DFT results

## gaseous MoH2F3⁻, triplet, anion of: trifluorodihydridomolybdenum
ωB97X-D3(BJ) results
smallest angle between Mo–F and Mo–H bonds at the same Mo atom: 87 °
largest F–Mo–H bond angle: 158 °
θ_H-Mo-H: 84 °